Relaxed structures from a DFT study of Fe on Ga's site at the perfect basal screw dislocation in GaN (P63mc)

They can include metastable forms and reference structures, such as a clean host or a free molecule. Learned potentials proposed many of the starting structures, and made any amorphous part.

The defect in the dipole's cell (FeGa287N288, charge +1, net moment 4 μB), relaxed in r2SCAN:
576
Lattice="16.6421 -15.5336 1.5917 16.5744 15.5336 -1.592 0 0 12.7345" pbc="T T T"
N 23.27 7.436 -0.698
Ga 10.368 8.077 -0.619
N 12.209 7.448 -0.471
Ga 21.433 8.091 -0.525
N 21.436 10.041 -0.499
Ga 12.215 10.662 -0.478
N 21.432 4.867 -0.419
Ga 12.22 5.497 -0.416
N 17.74 7.455 -0.413
Ga 15.899 8.09 -0.399
N 15.902 10.039 -0.397
Ga 17.741 10.679 -0.396
Ga 21.403 2.921 -0.268
N 15.907 4.862 -0.318
Ga 17.741 5.507 -0.332
N 17.736 12.629 -0.319
Ga 15.899 13.264 -0.289
N 12.205 2.262 -0.187
N 17.728 2.27 -0.152
Ga 15.892 2.914 -0.154
N 15.934 -0.319 0.128
Ga 17.76 0.326 0.099
N 21.456 -0.327 0.189
Ga 12.239 0.317 0.177
N 3.86 2.276 0.212
Ga 29.751 2.914 0.202
N 17.768 -2.904 0.322
Ga 15.927 -2.27 0.296
Ga 23.261 0.333 0.262
N 12.244 -2.919 0.387
Ga 21.463 -2.282 0.425
N 10.429 -0.324 0.375
N 26.004 2.239 0.35
Ga 10.412 -2.267 0.53
N 10.402 -5.5 0.649
Ga 7.609 2.904 0.565
N 7.612 4.855 0.617
Ga 26.052 5.493 0.623
Ga 23.308 -4.859 0.67
N 23.299 -2.899 0.65
Ga 6.7 -4.846 0.934
Ga 24.202 8.088 0.874
N 27.015 -5.503 0.954
N 6.69 -2.893 0.963
Ga 24.222 2.898 0.994
N 24.218 4.843 0.961
Ga 9.444 5.488 0.969
N 9.431 7.443 0.958
Ga 27.03 -2.279 1.085
N 20.502 7.459 1.081
Ga 13.136 8.083 1.128
N 13.139 10.033 1.119
Ga 20.505 10.681 1.11
N 28.859 -2.923 1.217
Ga 4.854 -2.269 1.175
N 9.393 2.249 1.243
N 13.148 4.859 1.199
Ga 20.498 5.513 1.173
N 14.977 7.452 1.192
Ga 18.661 8.095 1.172
N 18.665 10.044 1.187
Ga 14.978 10.673 1.196
N 27.052 -0.333 1.251
Ga 6.644 0.352 1.32
N 18.665 4.87 1.265
Ga 14.982 5.502 1.261
N 14.976 12.623 1.286
Ga 18.659 13.268 1.282
N 4.837 -0.318 1.394
Ga 28.862 0.316 1.431
N 20.47 2.271 1.362
Ga 13.134 2.911 1.395
Ga 18.642 2.922 1.419
N 32.539 -0.32 1.468
Ga 1.151 0.329 1.488
N 14.969 2.269 1.452
N 15.005 -13.264 1.73
N 18.687 -0.318 1.718
Ga 14.999 0.321 1.702
Ga 20.503 0.338 1.724
Ga 18.68 -12.612 1.756
N 13.176 -0.323 1.783
N 28.813 2.261 1.782
Ga 4.794 2.928 1.844
N 18.696 -10.661 1.915
Ga 15.016 -10.03 1.923
N 15.008 -2.91 1.904
Ga 18.689 -2.27 1.907
Ga 26.991 2.908 1.944
N 13.179 -10.675 1.987
Ga 20.534 -10.021 2.003
N 15.006 -8.081 1.993
Ga 18.693 -7.44 2.011
N 18.696 -5.488 2
Ga 15.006 -4.86 1.992
N 20.53 -2.902 2.016
Ga 13.168 -2.272 1.952
N 24.308 -0.321 2.014
Ga 9.445 0.32 1.958
N 6.59 2.244 2.029
N 20.533 -8.071 2.101
Ga 13.167 -7.447 2.06
N 13.169 -5.499 2.073
Ga 20.535 -4.858 2.077
N 9.463 -8.093 2.23
N 9.462 -2.906 2.163
Ga 24.253 -2.268 2.249
N 26.994 4.849 2.174
Ga 6.663 5.49 2.198
Ga 24.237 -7.451 2.31
N 24.243 -5.493 2.284
Ga 9.471 -4.854 2.254
N 7.633 -5.494 2.502
Ga 26.083 -4.863 2.532
Ga 7.64 -2.254 2.544
N 23.269 7.443 2.486
N 26.073 -2.91 2.631
N 10.388 4.852 2.601
Ga 23.269 5.494 2.564
Ga 10.367 8.08 2.564
N 23.193 2.245 2.714
N 12.208 7.45 2.713
Ga 21.431 8.095 2.658
N 21.436 10.045 2.685
Ga 12.212 10.665 2.705
N 3.922 -2.902 2.767
Ga 29.783 -2.276 2.836
N 7.688 -0.311 2.758
Ga 26.064 0.316 2.838
Ga 10.378 2.907 2.833
N 21.428 4.878 2.764
Ga 12.22 5.498 2.767
N 17.739 7.458 2.771
Ga 15.898 8.091 2.784
N 15.9 10.041 2.787
Ga 17.739 10.681 2.788
Ga 21.394 2.934 2.913
N 15.905 4.864 2.866
Ga 17.737 5.51 2.851
N 17.733 12.631 2.865
Ga 15.895 13.265 2.895
N 29.786 -0.326 3.008
Ga 3.901 0.341 3.036
N 12.205 2.263 2.997
N 17.722 2.273 3.032
Ga 15.888 2.915 3.03
N 2.076 -0.316 3.055
Ga 31.612 0.321 3.076
N 17.758 -13.259 3.327
Ga 15.929 -12.618 3.337
N 15.924 -0.32 3.312
Ga 17.746 0.327 3.28
N 21.441 -0.319 3.373
Ga 12.24 0.317 3.36
Ga 23.233 0.365 3.403
N 3.86 2.276 3.396
Ga 29.747 2.913 3.382
N 15.937 -10.669 3.502
Ga 17.773 -10.025 3.513
N 17.767 -2.904 3.506
Ga 15.926 -2.27 3.48
N 26.001 2.245 3.53
N 21.463 -10.654 3.597
Ga 12.254 -10.032 3.602
N 17.77 -8.075 3.596
Ga 15.929 -7.443 3.585
N 15.932 -5.493 3.586
Ga 17.769 -4.856 3.583
N 12.245 -2.918 3.571
Ga 21.461 -2.274 3.606
N 10.43 -0.323 3.558
N 12.238 -8.084 3.658
Ga 21.465 -7.442 3.707
N 21.47 -5.486 3.686
Ga 12.242 -4.864 3.67
Ga 10.412 -2.267 3.713
Ga 7.609 2.905 3.748
Ga 10.399 -7.447 3.807
N 10.403 -5.498 3.833
N 23.3 -2.887 3.835
N 7.613 4.856 3.8
Ga 26.054 5.499 3.804
N 23.302 -8.086 3.881
Ga 23.308 -4.849 3.852
N 27.013 -5.5 4.137
Ga 6.7 -4.845 4.117
N 6.69 -2.892 4.146
N 24.22 4.858 4.145
N 9.43 7.447 4.142
Ga 24.202 8.091 4.057
Ga 24.224 2.92 4.163
Ga 9.443 5.491 4.152
Ga 27.024 -2.272 4.263
N 20.501 7.465 4.266
Ga 13.135 8.085 4.312
N 13.136 10.036 4.303
Ga 20.505 10.681 4.294
N 28.853 -2.919 4.4
Ga 4.854 -2.269 4.359
N 27.035 -0.325 4.427
N 9.393 2.249 4.427
N 13.148 4.86 4.383
N 18.663 4.874 4.449
Ga 14.981 5.503 4.446
Ga 20.495 5.522 4.355
N 14.976 7.453 4.377
Ga 18.66 8.098 4.356
N 18.664 10.046 4.37
Ga 14.976 10.674 4.38
Ga 6.644 0.352 4.503
N 20.462 2.278 4.546
N 14.969 12.625 4.471
Ga 18.659 13.268 4.464
N 4.838 -0.318 4.577
Ga 28.85 0.317 4.608
N 14.97 2.27 4.638
Ga 13.134 2.912 4.579
Ga 18.635 2.927 4.602
N 32.531 -0.319 4.654
Ga 1.147 0.328 4.672
N 15.002 -13.264 4.913
Ga 18.68 -12.611 4.941
N 18.672 -0.319 4.9
Ga 14.997 0.321 4.888
Ga 20.477 0.346 4.896
N 13.175 -0.323 4.968
N 28.81 2.262 4.964
Ga 4.794 2.928 5.027
N 18.697 -10.66 5.099
Ga 15.015 -10.031 5.106
N 15.008 -2.909 5.088
Ga 13.168 -2.272 5.136
Ga 18.687 -2.27 5.09
Ga 9.445 0.32 5.142
Ga 26.99 2.912 5.119
N 13.178 -10.675 5.17
Ga 20.534 -10.019 5.187
N 15.006 -8.081 5.177
Ga 13.167 -7.446 5.243
Ga 18.693 -7.439 5.195
N 18.697 -5.487 5.184
Ga 15.007 -4.859 5.176
N 20.53 -2.899 5.2
N 24.308 -0.312 5.226
N 6.59 2.245 5.212
N 20.534 -8.068 5.284
N 13.169 -5.499 5.257
Ga 20.535 -4.856 5.259
N 9.463 -2.904 5.347
N 9.464 -8.088 5.413
Ga 9.471 -4.853 5.438
Ga 24.252 -2.258 5.438
N 26.993 4.851 5.356
Ga 6.663 5.491 5.381
Ga 24.235 -7.446 5.494
N 24.24 -5.483 5.469
N 7.633 -5.492 5.686
Ga 26.082 -4.859 5.714
Ga 7.64 -2.254 5.728
Ga 23.269 5.499 5.747
N 23.269 7.447 5.67
Ga 10.366 8.083 5.748
N 26.07 -2.905 5.813
N 10.388 4.853 5.783
Ga 21.431 8.096 5.844
N 7.688 -0.311 5.941
N 23.183 2.279 5.89
N 21.426 4.889 5.946
N 12.206 7.451 5.896
N 21.436 10.045 5.87
Ga 12.21 10.667 5.89
N 3.921 -2.901 5.95
Ga 29.774 -2.275 6.019
Ga 26.053 0.328 6.018
Ga 10.377 2.908 6.016
Ga 12.219 5.499 5.951
Ga 17.739 5.511 6.037
N 17.74 7.459 5.956
Ga 15.898 8.092 5.968
N 15.901 10.041 5.969
Ga 17.739 10.681 5.971
N 17.734 12.631 6.048
Ga 21.38 2.953 6.094
N 15.906 4.865 6.051
Ga 15.896 13.265 6.077
N 2.076 -0.316 6.237
N 29.766 -0.324 6.195
Ga 3.901 0.341 6.218
N 12.205 2.263 6.181
N 17.725 2.274 6.22
Ga 15.889 2.916 6.216
Ga 31.602 0.321 6.262
N 17.756 -13.259 6.51
Ga 15.926 -12.619 6.52
N 15.927 -0.319 6.499
N 21.417 -0.319 6.545
Ga 12.24 0.318 6.545
Ga 17.749 0.329 6.47
Ga 23.155 0.42 6.5
N 3.859 2.276 6.579
Ga 29.743 2.912 6.565
N 15.936 -10.67 6.685
Ga 17.772 -10.025 6.697
N 17.768 -2.903 6.691
Ga 15.926 -2.269 6.664
N 10.43 -0.323 6.743
N 26.001 2.249 6.712
N 21.463 -10.654 6.78
Ga 12.254 -10.032 6.785
N 12.238 -8.084 6.842
N 17.769 -8.074 6.779
Ga 15.929 -7.443 6.769
N 15.932 -5.493 6.77
Ga 17.769 -4.855 6.766
N 12.245 -2.917 6.754
Ga 21.458 -2.273 6.79
Ga 21.465 -7.439 6.89
N 21.472 -5.479 6.871
Ga 12.243 -4.863 6.854
Ga 10.412 -2.267 6.897
Ga 7.609 2.905 6.931
Ga 10.4 -7.445 6.99
N 10.403 -5.497 7.017
Ga 23.31 -4.844 7.04
N 23.305 -2.865 7.033
N 7.612 4.856 6.983
Ga 26.055 5.5 6.986
N 23.301 -8.086 7.063
Ga 24.202 8.091 7.242
N 27.01 -5.494 7.322
Ga 6.7 -4.845 7.301
N 6.69 -2.892 7.33
Ga 24.235 2.919 7.342
N 24.221 4.856 7.327
Ga 9.443 5.489 7.335
N 9.43 7.445 7.325
Ga 27.012 -2.274 7.448
Ga 4.854 -2.269 7.542
Ga 20.5 5.517 7.544
N 20.503 7.46 7.453
Ga 13.136 8.085 7.495
Ga 18.661 8.097 7.541
N 13.138 10.036 7.484
Ga 20.505 10.682 7.478
N 28.843 -2.914 7.587
N 26.989 -0.323 7.628
N 9.393 2.249 7.61
N 13.148 4.86 7.566
N 18.668 4.871 7.634
Ga 14.982 5.503 7.629
N 14.976 7.453 7.56
N 18.665 10.045 7.554
Ga 14.978 10.674 7.563
Ga 18.659 13.268 7.648
Ga 6.644 0.352 7.687
N 20.473 2.273 7.731
N 14.973 12.624 7.653
N 4.837 -0.318 7.761
N 32.533 -0.319 7.832
Ga 28.836 0.316 7.8
N 14.969 2.27 7.822
Ga 13.134 2.912 7.763
Ga 18.641 2.923 7.79
Ga 1.147 0.328 7.853
N 14.998 -13.265 8.096
Ga 18.679 -12.612 8.123
N 18.686 -0.317 8.088
Ga 14.998 0.322 8.073
Ga 20.501 0.341 8.097
N 28.805 2.259 8.148
N 13.176 -0.323 8.152
Ga 4.794 2.927 8.211
N 18.696 -10.66 8.282
Ga 15.014 -10.031 8.29
N 15.007 -2.909 8.272
Ga 13.168 -2.272 8.32
Ga 18.687 -2.269 8.275
Ga 9.445 0.32 8.326
Ga 26.99 2.916 8.303
N 13.177 -10.676 8.354
Ga 20.533 -10.021 8.369
N 15.006 -8.081 8.361
Ga 13.167 -7.446 8.427
Ga 18.692 -7.439 8.378
N 13.169 -5.499 8.44
N 18.697 -5.487 8.368
Ga 15.006 -4.859 8.36
Ga 20.535 -4.857 8.446
N 20.531 -2.896 8.384
N 6.59 2.245 8.395
N 20.533 -8.07 8.465
N 9.462 -2.905 8.531
N 24.282 -0.27 8.527
N 26.992 4.851 8.539
N 9.464 -8.088 8.596
Ga 9.471 -4.854 8.622
Ga 6.662 5.489 8.565
Ga 24.235 -7.451 8.676
N 24.241 -5.489 8.651
Ga 24.23 -2.288 8.663
N 7.633 -5.492 8.871
Ga 26.078 -4.862 8.902
Ga 7.64 -2.254 8.912
Ga 23.275 5.494 8.931
N 23.27 7.441 8.855
Ga 10.367 8.08 8.93
N 26.059 -2.895 9.004
N 10.389 4.852 8.966
Ga 21.433 8.096 9.028
N 3.922 -2.901 9.134
N 7.687 -0.311 9.125
N 23.225 2.199 9.062
N 21.441 4.858 9.131
Ga 12.22 5.499 9.134
N 12.208 7.45 9.079
N 17.74 7.456 9.139
N 21.436 10.044 9.053
Ga 12.215 10.664 9.073
Ga 29.78 -2.274 9.202
Ga 10.377 2.907 9.2
N 15.907 4.863 9.234
Ga 17.74 5.508 9.221
Ga 15.899 8.09 9.152
N 15.902 10.04 9.153
Ga 17.74 10.68 9.155
N 17.735 12.63 9.232
Ga 26.1 0.345 9.277
Ga 21.399 2.914 9.283
Ga 15.898 13.265 9.26
N 2.076 -0.315 9.419
N 29.778 -0.324 9.369
Ga 3.901 0.34 9.401
Ga 31.609 0.321 9.44
N 12.205 2.263 9.364
N 17.726 2.272 9.402
Ga 15.891 2.915 9.399
N 17.755 -13.259 9.693
Ga 15.925 -12.619 9.702
N 15.931 -0.319 9.683
N 21.5 -0.315 9.716
Ga 12.239 0.317 9.729
Ga 17.756 0.327 9.654
Ga 29.745 2.913 9.75
Ga 15.926 -2.27 9.848
N 3.859 2.276 9.762
N 15.935 -10.67 9.868
Ga 17.772 -10.026 9.88
N 12.245 -2.918 9.938
N 17.768 -2.904 9.874
N 10.43 -0.323 9.926
Fe 23.299 0.396 9.869
N 26.016 2.254 9.907
N 21.462 -10.655 9.963
Ga 12.254 -10.031 9.969
N 12.237 -8.084 10.026
N 17.769 -8.075 9.963
Ga 15.929 -7.443 9.952
N 15.932 -5.493 9.953
Ga 12.242 -4.864 10.038
Ga 17.769 -4.856 9.951
Ga 21.46 -2.28 9.978
Ga 21.462 -7.447 10.074
N 21.465 -5.492 10.054
Ga 10.412 -2.267 10.081
Ga 7.609 2.904 10.115
N 23.301 -8.088 10.246
Ga 10.398 -7.448 10.176
N 10.402 -5.499 10.201
Ga 23.304 -4.87 10.227
N 23.288 -2.912 10.22
N 7.612 4.855 10.167
Ga 26.054 5.489 10.172
Ga 24.202 8.088 10.426
N 27.014 -5.498 10.501
Ga 6.7 -4.845 10.485
N 6.69 -2.892 10.514
N 24.216 4.832 10.509
Ga 9.444 5.488 10.519
N 9.433 7.442 10.508
Ga 27.031 -2.275 10.641
Ga 24.237 2.894 10.559
N 20.504 7.453 10.632
Ga 4.854 -2.269 10.726
N 13.148 4.859 10.749
Ga 20.503 5.508 10.726
N 14.977 7.451 10.743
Ga 13.137 8.083 10.679
Ga 18.663 8.094 10.723
N 13.14 10.033 10.669
N 18.666 10.043 10.737
Ga 14.979 10.672 10.747
Ga 20.505 10.681 10.662
N 28.857 -2.921 10.768
N 27.063 -0.33 10.818
N 9.393 2.249 10.794
N 18.669 4.866 10.816
Ga 14.982 5.501 10.813
N 14.978 12.622 10.837
Ga 18.659 13.268 10.832
N 4.837 -0.318 10.944
Ga 6.644 0.352 10.87
N 20.476 2.263 10.911
Ga 13.135 2.911 10.946
N 32.535 -0.319 11.014
Ga 1.149 0.328 11.036
Ga 28.873 0.318 10.989
N 14.97 2.269 11.005
Ga 18.645 2.918 10.971
N 14.999 -13.264 11.279
Ga 18.679 -12.612 11.307
N 13.177 -0.324 11.335
N 18.705 -0.319 11.264
Ga 14.999 0.321 11.255
Ga 20.527 0.332 11.282
N 28.818 2.261 11.336
Ga 4.794 2.927 11.395
N 13.177 -10.676 11.537
N 18.696 -10.661 11.466
Ga 15.014 -10.031 11.473
N 15.006 -8.081 11.544
Ga 15.006 -4.86 11.543
N 15.007 -2.91 11.455
Ga 13.168 -2.272 11.503
Ga 18.689 -2.272 11.458
Ga 9.444 0.32 11.509
Ga 26.999 2.909 11.506
Ga 20.533 -10.023 11.554
Ga 13.167 -7.447 11.61
Ga 18.692 -7.441 11.562
N 13.169 -5.499 11.624
N 18.695 -5.488 11.552
Ga 20.534 -4.86 11.629
N 20.529 -2.902 11.567
N 24.333 -0.34 11.578
N 6.59 2.244 11.579
N 20.532 -8.072 11.651
N 9.462 -2.906 11.714
N 26.993 4.848 11.727
Ga 6.662 5.488 11.749
N 9.462 -8.096 11.781
N 24.245 -5.498 11.836
Ga 9.471 -4.854 11.806
Ga 24.261 -2.281 11.812
Ga 24.237 -7.456 11.862
N 7.633 -5.494 12.054
Ga 26.085 -4.869 12.085
Ga 7.64 -2.254 12.096
Ga 23.27 5.486 12.117
N 26.08 -2.917 12.185
N 10.388 4.851 12.151
N 3.922 -2.902 12.317
N 7.687 -0.311 12.309
N 23.201 2.217 12.255
Ga 29.786 -2.277 12.388
Ga 26.076 0.306 12.414
Ga 10.377 2.907 12.383
N 2.077 -0.316 12.603
N 29.794 -0.327 12.561
Ga 3.901 0.34 12.585
Ga 31.618 0.321 12.628
N 17.756 -13.259 12.876
Ga 15.927 -12.619 12.886
N 15.936 -10.669 13.052
N 21.462 -10.656 13.147
Ga 17.773 -10.026 13.064
N 17.769 -8.075 13.147
Ga 15.929 -7.443 13.136
N 15.932 -5.493 13.137
Ga 17.769 -4.856 13.134
Ga 12.254 -10.032 13.153
N 12.238 -8.085 13.209
N 21.469 -5.489 13.237
Ga 12.242 -4.865 13.221
Ga 21.464 -7.445 13.258
N 23.301 -8.09 13.431
Ga 10.398 -7.45 13.359
